{"formula": "Ga7AlAs8", "sg": "#216", "case": "Na dopant on an Al site (Na_Al), ordered phase of the alloy", "xc": "DD-RSH-CAM", "remark": "spin-orbit coupling matters here, and is left out; a charge may not be stable; a less sure level", "double acceptor level (1-/2-) above E_v [eV]": 0.67, "double acceptor level (1-/2-) below E_c [eV]": 1.04}
{"formula": "GaN", "case": "Mn dopant on a Ga site paired with a Ca dopant on a Ga site (Mn_Ga–Ca_Ga), spin magnetic moments of 2 and 3 μB in charge states +1 and 0, respectively", "xc": "r²SCAN", "remark": "this method missed its lab check", "donor level (1+/0) above E_v [eV]": 0.78, "donor level (1+/0) below E_c [eV]": 1.58}
{"formula": "free-standing 1T-HfSe2 ML with CH in place of one Se atom", "xc": "r2SCAN+rVV10 + spin-orbit coupling", "remark": "depends on the cell's size; such values missed their lab check", "donor level (1+/0) above E_v [eV]": -0.83, "donor level (1+/0) below E_c [eV]": 1.61, "position of the +1/0 defect transition level relative to E_vac [eV]": -6.54}
{"formula": "4H-SiC", "case": "C vacancy paired with a Ge dopant on a Si site (V_C–Ge_Si), most stable geometry for each charge state", "xc": "r²SCAN", "remark": "not checked against measurements", "double donor level (2+/1+) above E_v [eV]": 1.23, "pressure coefficient of ε(+2/+1) − E_V [meV/GPa]": -5, "d(E_C − E_T)/dp, +2/+1 level [meV/GPa]": 7}
{"formula": "anosovite-type Ta3N5", "case": "Bi dopant on a Ta site (Bi_Ta), 4c Wyckoff site, 6 N neighbors, mean distance 2.08 Å", "xc": "HSE", "remark": "spin-orbit coupling matters here, and is left out", "transition level (4+/0) above E_v [eV]": 0.60, "transition level (4+/0) below E_c [eV]": 1.67, "transition level (0/2-) above E_v [eV]": 1.38, "transition level (0/2-) below E_c [eV]": 0.89}
{"formula": "C-type La2O3", "case": "Ag dopant on a La site (Ag_La), Wyckoff 24d, CN = 6 (O), d_avg = 2.45 Å", "xc": "r2SCAN with HSE06 band edges", "remark": "less sure for a partly filled d or f shell; r2SCAN misplaces the host's 4f levels; a charge may not be stable; an unsure finite-size correction; the host's gap may be too narrow", "transition level (2-/4-) above E_v [eV]": 4.63, "transition level (2-/4-) below E_c [eV]": 0.29}
{"formula": "tetragonal rutile SnO2", "case": "In dopant on a Sn site (In_Sn), spin magnetic moments of 1 and 0 μB in charge states 0 and -1, respectively", "xc": "DD-r2SCAN", "acceptor level (0/1-) above E_v [eV]": 1.19, "acceptor level (0/1-) below E_c [eV]": 2.80}
{"formula": "rhombohedral LaAlO3", "sg": "#167", "case": "Al vacancy (V_Al), spin magnetic moments of 0 and 1 μB in charge states -1 and -2, respectively", "xc": "HISS", "remark": "one charge is never the lowest (negative U); this method missed its lab check", "double acceptor level (1-/2-) above E_v [eV]": 1.79, "double acceptor level (1-/2-) below E_c [eV]": 4.37}